## Cd3Hg2Se4Te [P1], Zn substituting for Hg (next to 2 Se and 2 Te), 1 in 6
DFT-HSE06 results
calculated widest gap in the density of states around EF: 0.752 eV
calculated electronic gap between occupied and empty levels: 0.752 eV

## In2AgSc3 (10-10) [P-3m1, trigonal], d_slab = 4.3 Å
PET-OMat-S (machine-learned potential) results
surface energy γ: 1.1 J/m^2

## Ni6PtCo [P-6m2, hexagonal], neutral Pt-on-Ni antisite defect (Pt(Ni)) (site 2 of 2), periodic cell with 24 atoms
DFT-HSE06 results
remark: doubtful: the cells may be in different spin or electronic states, so their differences needn't come from the stated change
DOS within ~0.4 eV of EF: 0.308 states/eV per atom
spin polarization P close to the Fermi level: -29.63 %
net spin magnetization integrated over the cell: 22.5 μB
maximum local spin moment: 2.315 μB

## rock-salt GaN, W incorporated on the Ga sublattice (W(Ga)), 1 of 16 replaced
HSE12 results
remark: doubtful
net spin magnetization integrated over the cell: 3 μB

## Ta3TiO6 [R-3, rhombohedral], neutral H interstitial (H(i)), periodic cell with 40 atoms
DFT-r2SCAN results
net spin magnetization integrated over the cell: 1 μB
maximum local spin moment: 0.191 μB

## Sc4SnBiN2 [P-6m2], (11-20) surface, 8.3 Å film
r²SCAN+D3(BJ) results
surface energy γ: 1.5 J/m^2

## Co3ZnTe4O12 [P-1, triclinic]
PBEsol+DMFT results
remark: not the ground state
max. long-lived d moment (PM state): 2.880 μB
max. instantaneous d moment: 2.903 μB

## CoC4N2H4Cl2, neutral C-on-Cl antisite defect (C(Cl)) in a sheet, periodic cell with 26 atoms
DFT (LDA) results
remark: doubtful
calculated widest gap in the density of states around EF: 0.413 eV
calculated electronic gap between occupied and empty levels: 0.413 eV